Calculated properties

r²SCAN+rVV10 gives t-BaTiO3(001) (space group P4mm) between TiN(001) electrodes in short circuit (17 cation planes thick, ending in BaO, rock-salt TiN strained to fit the film, abrupt single-domain model, planes counted from the interface that the polarization points away from) (remark: not checked against measurements; the electrode is strained by up to 6.1%) a mean cation Bader charge in cation plane 1 of 1.50 e, a mean cation Bader charge in cation plane 2 of 2.18 e, a mean cation Bader charge in cation plane 3 of 1.56 e, a mean cation Bader charge in cation plane 4 of 2.24 e, a mean cation Bader charge in cation plane 5 of 1.56 e and a mean cation Bader charge in cation plane 6 of 2.27 e.
transition-state theory on rev-vdW-DF2 on r²SCAN+rVV10 geometries gives one Ne atom + pristine 1L-MoS2 (1H phase, no substrate) (remark: not checked against measurements; rough, by a factor of ten or more; no tunnelling) a log10 of the rate of crossing the barrier through the sheet in s⁻¹ (per opening, from the gas at 1 bar, 25 °C) of -131.0 and a log10 of the rate of crossing the barrier through the sheet in s⁻¹ (per opening, from the gas at 1 bar, 400 °C) of -54.8.
r2SCAN meta-GGA predicts that an O atom (bonded to 2 In and 1 Ga; 3.92 Å from the defect) at an O vacancy holding two H (charge 0; as two H on metals; the missing O was bonded to 3 In and 1 Zn; nearest metals In at 1.8 Å, Zn at 2.0 Å, In at 2.2 Å, In at 2.6 Å and Ga at 3.5 Å) in InGaZnO4 (amorphous) (remark: not checked against measurements; a learned potential made the glass; includes a lasting rearrangement of the glass; with the core hole its sign may differ) has an initial-state O 1s binding-energy shift (relative to its element's mean in the defect-free film) of -0.20 eV and an initial-state O 1s binding-energy shift (relative to the same atom without the defect) of 0.14 eV.
r²SCAN+rVV10//rev-vdW-DF2 gives RuH(PF3)(ads) → RuH(ads) + PF3(ads) on Ru(0001) (remark: the same calculation in rev-vdW-DF2 missed its lab check; a bond is so stretched that an adsorbate may be little more than its pieces; a ligand is bound by another atom than usual; the barrier may be far too high, as the path may not begin at the reactant's lowest pose; the path may not begin at the reactant's pose; the saddle is mainly another motion than the bond's breaking) an activation barrier from the adsorbed reactant of 0.58 eV.
r2SCAN meta-GGA predicts that an Mg atom inserted into amorphous GeO2 (charge state 0, ground-state site in each structural model, averaged over models) (remark: not checked against measurements; a learned potential made the glass) has a solution energy (against bulk Mg) of -3.28 eV and a solution energy (against a free Mg atom) of -4.99 eV.
rev-vdW-DF2 gives IF5 on an otherwise clean Cu(111) surface (undissociated, 1.14 molecules/nm²) (remark: the same calculation in r2SCAN+rVV10 missed its lab check; partly dissociated, with a bond stretched by over 18%) an adsorption energy (negative if bound) of -2.34 eV.
r²SCAN molecular dynamics gives a recoiling S atom in WS2 (2H polytype, bonded to 3 W, 150-atom cell at 0 K, at r2SCAN+rVV10's lattice, kicked about 3° off the line of one of its bonds, towards that neighbour, 3° from pointing at a bonded neighbour, 47° from the c axis, on a line that passes 0.1 Å from the W atom 2.4 Å ahead) a greatest kinetic energy of any other atom (after a recoil of 6.91 eV) of 2.3 eV, a greatest kinetic energy of any other atom (after a recoil of 9.95 eV) of 3.5 eV, a greatest kinetic energy of any other atom (after a recoil of 14.3 eV) of 5.2 eV, a greatest kinetic energy of any other atom (after a recoil of 15.7 eV) of 5.8 eV and a greatest kinetic energy of any other atom (after a recoil of 17.2 eV) of 6.5 eV.
CCSD(T)//ωB97X-D3(BJ) predicts that dissociative electron capture by W(NH2) in the gas phase to form W⁻ and NH2 (remark: not checked against measurements; a ground state's spin is unsure) has a thermochemical threshold energy at 0 K of 2.71 eV.
scalar-relativistic MP2 gives an isolated pair of neutral Be and F atoms (lowest electronic state found, head-on collision, by centre-of-mass energy) (remark: not checked against measurements) a distance of closest approach (at 1000 eV) of 0.1894 Å and a distance of closest approach (at 3000 eV) of 0.0984 Å.
r²SCAN+rVV10 predicts that a free-standing (101) film of 8 cation layers cut from polar orthorhombic (Pca21) HfO2 (polar axis c, 1×2 cell, with 1 × (OH⁻ added on the positive face and H⁺ added on the negative face) per 73 Å² cell) (remark: not checked against measurements) has a spacing between cation layers 1 and 2 (counted from the polarization's positive face) of 1.516 Å, a spacing between cation layers 2 and 3 (counted from the polarization's positive face) of 1.946 Å, a spacing between cation layers 3 and 4 (counted from the polarization's positive face) of 1.809 Å, a spacing between cation layers 4 and 5 (counted from the polarization's positive face) of 1.824 Å, a spacing between cation layers 5 and 6 (counted from the polarization's positive face) of 1.813 Å and a spacing between cation layers 6 and 7 (counted from the polarization's positive face) of 1.930 Å.
r²SCAN-D4/SMD//B3LYP-D4 predicts that Ti-N scission by HCl at an oxidized Ti nitride surface (aqueous, cluster model Ti(OH)3-NHTi(OH)3) (3 extra explicit H2O, [preassociated etchant] = 1 M, via initial coordination of the entering group to the metal) (remark: this method missed its lab check; the change with temperature is unreliable; the metal has fewer neighbors than in many solids, so may react far more easily than its film; the metal may hold too few waters; ωB97M-V's barriers on metals are below measured ones; forms with a further bridge, which can be much lower, were left out) has a log10 of the Eyring rate per bond in s⁻¹ (80 °C, 1 mol/L of preassociated etchant) of 11.2.
r²SCAN ΔSCF predicts that a Pb_Zr center in monoclinic zirconia in P21/c (charge -2, atom: O with 2 Zr at 1.96 to 2.08 Å and 1 Pb at 2.29 Å, 2.3 Å from the defect) (remark: such values missed their lab check) has a core-level O 1s binding-energy shift (relative to the same site in the perfect crystal) of -0.82 eV, a core-level O 1s binding-energy shift (relative to the mean over O's sites in the perfect crystal) of -1.05 eV, an initial-state part of the O 1s shift (relative to the same site in the perfect crystal) of -0.70 eV and a final-state (screening) part of the O 1s shift (relative to the same site in the perfect crystal) of -0.12 eV.